First-principles data

Compound; Space group; Case; Theory; Remark; Result
anatase TiO₂; -; Mn-for-Ti substitution (Mn_{Ti}), charge +1, spin 2, about Cs symmetry, nucleus: Ti with 6 O at 1.91 to 1.99 Å, 3.0 Å from the atom with the most spin; DD-PBE0 on HSE06 geometries; "hardly checked against measurements for such a metal; a lower, rearranged state exists; a state with opposed spins is lower; the ground state is unsure"; "isotropic HFCC of titanium-47 -1.27 MHz; axial component of the ⁴⁷Ti hyperfine tensor, (A∥ − a_iso)/2 -0.20 MHz"
hydroxylated α-Al₂O₃(0001) surface with 15.3 bridging OH groups per nm²; -; "C atom (in C4H13AlN; bonded to 2 H, N and C) of the adsorbed product of the step O-H* + AlH3(NEtMe2) → O-AlH2(NEtMe2)* + H2, areal coverage of 0.73 per square nanometer"; r2SCAN ΔSCF on r2SCAN+rVV10 geometries; "its lab check passed, but had no case like this; the product may have lower forms"; C 1s core ionization energy (relative to the vacuum level of the surface with no adsorbate, calibrated using one experimental peak) 290.23 eV
bare Si(100), with buckled dimers (p(2×2)); -; one impact of a neutral 25 eV Ar atom, incident at 75° from the normal, on a line that passes 0.90 Å from Si at the top and 1.96 Å from Si 0.7 Å below the top, slab at 0 K, depths below the host's highest atom, negative above it; r2SCAN molecular dynamics; one trajectory, not a mean; "distance between the projectile and the closest atom at time 1.2 fs 3.81 Å; distance between the projectile and the closest atom at time 7.1 fs 3.38 Å; distance between the projectile and the closest atom at time 13 fs 3.02 Å; distance between the projectile and the closest atom at time 19 fs 2.80 Å; distance between the projectile and the closest atom at time 25 fs 2.73 Å; distance between the projectile and the closest atom at time 31 fs 2.84 Å"
rocksalt-structured GaN with 8.33% of its cation sites taken by Li and 16.7% by Ti; -; cell and ions relaxed to zero stress, single Ga₃₆Ti₈Li₄N₄₈ SQS cell; HSE06 on r2SCAN+rVV10 geometries; not checked against measurements; "valence band offset relative to the wurtzite phase (anion-aligned) -0.63 eV; lowest unoccupied level relative to that of the wurtzite phase, aligned at the anions -0.39 eV"
Y; P63/mmc; cleavage on the (11-20) plane, cut between atomic planes 1.84 Å apart; PBEsol on rescaled r2SCAN geometries; not checked against measurements; "relaxed work of separation W_sep in the 1×1 surface cell (both surfaces combined) 2.23 J/m²; unrelaxed work of separation (both surfaces combined) 2.30 J/m²; rigid-block cohesive strength estimated at the separation of maximum traction in r2SCAN 9.64 GPa"
the aqueous cleavage of the Si-C bond of SiF3-CH2SiH3 (a cluster model of SiC or SiCO) by two HF; -; 3 further explicit waters, etchant at 1 mol/L, its parts already together, associative path; ωB97M-V/C-PCM//B3LYP-D4; "this method missed its lab check; the change with temperature is unreliable"; per-bond log10 TST rate (rate in s⁻¹) for 1 M preassociated etchant at T = 80 °C -11.7
clean GaN(101̄0) surface; -; ordered monolayer of the thiol C4H10S (R-SH → RS* + H*, R = butyl, H* on a surface anion); optB88-vdW on rev-vdW-DF2 geometries; this kind of calculation missed its lab check; most stable coverage by energy per molecule (among 2.43, 3.04 and 4.06) 3.04 molecules/nm²
CH₃NC(CH₃)NCH₂ on the mixed cobalt/silicon-terminated CoSi₂ (110) surface; -; -; r2SCAN+rVV10//rev-vdW-DF2; the same calculation in rev-vdW-DF2 missed its lab check on binding energies; "free energy of adsorption with harmonic vibrational contributions at 200 °C and 10 Pa -2.18 eV; free energy of adsorption with harmonic vibrational contributions at 300 °C and 10 Pa -1.87 eV; free energy of adsorption with harmonic vibrational contributions at 400 °C and 10 Pa -1.56 eV"
hydroxylated m-HfO₂(1̄11) slab with 2.3 singly coordinated and 2.3 bridge-bonded OH groups per nm² of surface; -; "C atom (in C16H41HfN4; bonded to 3 H and C; one of 8 alike) of reacted Hf(NEt2)4 (turned into C16H41HfN4 (with H from the slab, on O)), areal coverage of 0.57 per square nanometer"; r2SCAN ΔSCF on r2SCAN+rVV10 geometries; "its lab check passed, but had no case like this; other products may be lower"; C 1s core ionization energy (relative to the vacuum level of the surface with no adsorbate, calibrated using one experimental peak) 289.36 eV
non-crystalline In–Ga–Zn oxide with [In]:[Ga]:[Zn] = 2:3:1; -; "In atom (bonded to 5 O; 3.87 Å from the defect) at an O vacancy (charge +2; the missing O was bonded to 2 Ga and 1 Zn; nearest metals Ga at 1.7 Å, Ga at 2.3 Å, Zn at 2.5 Å, Ga at 3.4 Å and Zn at 3.7 Å)"; r²SCAN; "such values missed their lab check, which had only other elements; a learned potential made the glass; includes a lasting rearrangement of the glass; the sign means little, as η is near 1"; "¹¹⁵In quadrupole coupling C_Q (eQV_zz/h) -119 MHz; EFG asymmetry parameter η 0.98"
amorphous SiO₂ surface with 4.1 OH groups per nm²; -; band of the symmetric Si-O stretch of OH bonded to Si (one mode per cell) at the reacting site before the step O-H* + (O)2Hf(NEtMe)2* → (O)3Hf(NEtMe)* + HNEtMe (earlier: Hf(NEtMe)4 binds at O-H and loses NEtMe as HNEtMe, then the grafted group loses NEtMe as HNEtMe to another O-H), supercell cross-section 1.5 nm²; r2SCAN+rVV10; "not checked against measurements; one small patch, and a learned potential made the glass"; per-cell infrared absorption intensity for light polarized normal to the surface 34 km/mol
amorphous Hf0.5Zr0.5O2 on amorphous SiO2; -; "O atom (bonded to 3 Hf at 2.00 to 2.21 Å; 3.5 Å from the defect's centre; 4.4 Å into the amorphous Hf0.5Zr0.5O2 from the interface) at interstitial H (charge -1; 3.0 Å into the amorphous Hf0.5Zr0.5O2 from the interface) in a stack"; PBEsol ΔSCF on HSE06 geometries; "atoms' shifts narrowly missed their lab check; one small model of the interface"; "O 1s core-level shift relative to the same atom in the defect-free structure -0.10 eV; initial-state term of ΔEB(O 1s) relative to the same atom in the defect-free model -0.11 eV; final-state contribution to the O 1s core-level shift relative to the same atom without the defect 0.01 eV"